ZrCl in P3̄m1
functional: r2SCAN+rVV10
volume-specific absorption cross-section σ_abs/V of a small sphere in H₂O (400–700 nm): 24 μm²/μm³
volume-specific absorption cross-section σ_abs/V of a small sphere in H₂O (700–1350 nm): 5.3 μm²/μm³

ScRu₂ in Fd3̄m
functional: r2SCAN
remark: metallic, and in good metals electrons carry most of the heat
Pugh ratio (K/G): 4.56
compressional wave velocity: 5.54 km s⁻¹
sound velocity v_T (shear mode): 2.28 km s⁻¹
mean sound velocity v_m: 2.58 km s⁻¹
θ_D: 304 K
glass limit of κ_lat: 0.88 W/mK